First-principles data

Task: estimate the r2SCAN+rVV10 result for manganese tin telluride (MnSn₄Te₅) in #79 (at 300 K).
Answer: frequency at 50% cumulative lattice thermal conductivity 39 1/cm and frequency at 90% cumulative lattice thermal conductivity 94 1/cm

Q: What does DFT-r2SCAN give for La₂Cu₂O₂TeS in #99 (remark: signs depend on the cell's orientation)?
A: The r51^ion is 3.08 pm/V, the r33^ion is 1.21 pm/V and the r13^ion is -0.50 pm/V.

Task: estimate the DFT-r2SCAN result for cubic yttrium(III) oxide.
Answer: mean CLTE (1000 K) 8.1 ppm/K and mean CLTE (1300 K) 8.1 ppm/K

Q: What does r2SCAN+rVV10 give for La₃NSe₃ in #12 (remark: has imaginary modes)?
A: The most imaginary phonon frequency is -43 1/cm, the ω_max is 551 1/cm and the highest long-wavelength LO phonon frequency ωLO is 551 1/cm.